Calculated properties

Q: What does r2SCAN give for the neutral lutetium self-interstitial in Ba2Cu3LuO6 (space group #123) (vs. pure elements, 48 atoms/cell)?
A: The E_f is -0.54 eV.

Task: estimate the r2SCAN result for a neutral vacant tungsten site in C3TaW2 (space group #187) (vs. pure elements, 24 atoms/cell).
Answer: E_f 6.01 eV

Task: estimate the r2SCAN result for Cd3Se2Te2Zn (space group #35).
Answer: calculated bandgap energy 0.99 eV

Task: estimate the PBE+D3(BJ) result for Pt2SSe3 (space group #10).
Answer: density of states N(E) averaged over approximately EF ± 0.4 eV 0.224 states/eV per atom

Q: What does PBEsol give for B1 CaSe?
A: The lattice constant a is 5.876 angstrom, the D_calc is 3.898 g/cm^3, the mean nearest-neighbour distance is 2.938 angstrom and the mean Ca–neighbor distance (6 nearest neighbors) is 2.938 angstrom.
Experiment gives CaSe (Fm-3m) a = 5.912 Å (NaCl type) and a density of 3.82 g/cm³.

Task: estimate the PBE+D3(BJ) result for P substituting for S in TaMoS2Se2 (space group P-6m2) (1 in 8).
Answer: lattice constant a 3.295 angstrom, lattice parameter c 12.21 angstrom, average bond length at the dopant site (3 nearest neighbors) 2.462 angstrom and per-atom volume change ΔV/V0 -0.446 %

Task: estimate the PBE result for the (001) surface plane of clausthalite (PbSe) (9.3 Å thick) (remark: doubtful: it includes the strain energy of another functional's geometry).
Answer: surface energy 0.20 J/m^2

Task: estimate the PBE result for RbKH2 (space group R-3m).
Answer: lattice constant a 4.136 angstrom, lattice parameter c 20.30 angstrom, D_calc 2.097 g/cm^3, mean nearest-neighbour distance 2.903 angstrom and shortest interatomic distance 2.879 angstrom

Task: estimate the LDA result for a (010)-oriented Ag2CuSn surface (space group #11) (6.8 Å thick).
Answer: WF 4.84 eV

Q: What does PBE give for a (10-11)-oriented AgIn2 surface (space group #164) (10.7 Å thick)?
A: The density of states N(E) averaged over approximately EF ± 0.2 eV is 0.417 states/eV per atom.

Task: estimate the PBE result for selenium-site bismuth in Cd3S2Se (space group #5) (on 1 of 4 sublattice sites).
Answer: substitution energy 2.22 eV

Q: What does PET-MAD-S 1.6+D3(BJ) (machine-learned potential) give for Bi5SbTe9 (space group #8)?
A: The formation energy is -0.27 eV atom⁻¹.

Q: What does PBEsol give for a (10-10)-oriented PtTe surface (space group #194) (18.3 Å thick)?
A: The mean nearest-neighbour distance is 2.770 angstrom, the separation of the film's two opposite outermost atomic planes is 16.80 angstrom and the shortest interatomic distance is 2.753 angstrom.

Task: estimate the PBE+D3(BJ) result for O substituting for N (site 1 of 8) in Ge2SiN4 (space group Pm) (1 in 16) (remark: doubtful: it includes the strain energy of another functional's geometry).
Answer: substitution energy -0.43 eV

Task: estimate the PET-MAD-S 1.6+D3(BJ) (machine-learned potential) result for a freestanding sheet of BiS3Sb3Te3 (space group #8) (number of layers: 1).
Answer: formation energy -0.15 eV atom⁻¹

Q: What does PET-MAD-S 1.6 (machine-learned potential) give for neutral hydrogen at an interstitial site in BNi (space group #63) (24-atom simulation cell, B-rich chemical potentials)?
A: The E_f is 1.48 eV.

Task: estimate the HSE06 result for Ge3N8Si3 (space group #6).
Answer: calculated widest gap in the density of states around EF 4.519 eV and calculated energy gap between occupied and unoccupied states 4.519 eV

Q: What does LDA give for La substituting for Na in NaCu2 (space group Fd-3m) (1 in 8) (remark: doubtful: it includes the strain energy of another functional's geometry)?
A: The substitution energy is -0.77 eV.

Q: What does PBE+D3(BJ) give for a neutral Se vacancy (site 5 of 7) in TiPt3SSe7 (space group P3m1) (36-atom cell) (remark: doubtful)?
A: The density of states N(E) averaged over approximately EF ± 0.4 eV is 0.284 states/eV per atom and the spin polarization near EF is 22.87 %.

Task: estimate the LDA result for a (001)-oriented Ag4O4W surface (space group #139) (9.7 Å thick).
Answer: surface energy 0.33 J/m^2

Q: What does WC give for AlGaIn6P2Sb6 (space group #44)?
A: The cell volume per atom is 31.1 Å3/atom.

Q: What does LDA give for a sheet of W2S3Se (space group Cm) (3 layers)?
A: The calculated bandgap energy is 0.67 eV.

Task: estimate the rev-vdW-DF2 result for a (001)-oriented epsilon-FeSi surface (6.6 Å thick) (remark: doubtful).
Answer: calculated bandgap energy 0.00 eV
As measured, bulk FeSi (cubic, P213) has a band gap of 0.06 eV (approximate, below 100 K; gap closes at higher temperature).

Q: What does PBE give for a (110)-oriented Ru2TaTi surface (space group #123) (8.7 Å thick) (remark: doubtful: it includes the strain energy of another functional's geometry)?
A: The surface energy is 2.17 J/m^2.